Calculated properties

- Sn on Ga's site with added F near the interface of amorphous Al2O3 on amorphous InGaZnO4, 0.6 Å into the amorphous InGaZnO4 from interface 1: DFT (r2SCAN) (remark: one site in one model; not checked against measurements) binding energy (positive if bound) relative to a free F atom (Fermi level at the VBM of amorphous InGaZnO4) 1.25 eV, binding energy (positive if bound) relative to a free F atom (Fermi level at mid-gap of amorphous InGaZnO4) 2.01 eV, binding energy (positive if bound) relative to a free F atom (Fermi level at the CBM of amorphous InGaZnO4) 2.76 eV